Within HSE06 hybrid DFT, a Ge dangling bond (backed by two Ge and one O) near the interface of GeO2 on Ge(001) (0.9 Å into the Ge from interface 1, total charge 0, reaction: Ge• + HF → Ge-F + H) (remark: one path at one site in one model; a route with other bond changes is lower; the path isn't fully converged; more than one step, with one saddle converged; not checked against measurements) is found to have an energy of the transition state with respect to the neutral dangling bond plus free HF of 1.76 eV.